Task: estimate the PBEsol on r2SCAN geometries result for Re migration by the vacancy mechanism in IrSi (Pnma) (on Ir's site, paired with a vacancy of Ir, axes b < a < c) (remark: not checked against measurements; activation energies built on it missed their lab check).
Answer: energy barrier for migration parallel to [010] 3.12 eV, upper bound on the 3D migration barrier 3.21 eV and highest transition-state energy among the impurity hops, referenced to the ground-state impurity–vacancy complex 3.12 eV

Task: estimate the optB86b-vdW on r2SCAN geometries result for lithium diffusion by exchange with a vacancy in hexagonal NbSi2 (P6222) (substitutional on the Si site, paired with V_Si) (remark: not checked against measurements; activation energies built on it missed their lab check).
Answer: energy barrier for migration parallel to [001] 0.66 eV, upper bound on the 3D migration barrier 1.31 eV and highest transition-state energy among the impurity hops, referenced to the ground-state impurity–vacancy complex 0.17 eV